Calculated properties

| Formula | Symmetry | System | Theory | Remark | Principal ⁶¹Ni hyperfine value (smallest in size) [MHz] | Principal ⁶¹Ni hyperfine value (middle in size) [MHz] | Principal ⁶¹Ni hyperfine value (largest in size) [MHz] | Core-polarization part of the isotropic ⁶¹Ni hyperfine coupling [MHz] |
|---|---|---|---|---|---|---|---|---|
| cubic yttrium oxide | No. 206 | point defect Ni_Y, charge -1, spin 1, on the Y site with 6 O at a mean 2.28 Å, about S6 symmetry, nucleus: Ni with 6 O at 2.24 Å, part of the defect and with the most spin | HSE06 | transition-metal guests' couplings missed their lab check; much of the isotropic part may be the PAW potential's error; the orbital term is left out, and may be large | 65.8 | 65.8 | 91.3 | 89.7 |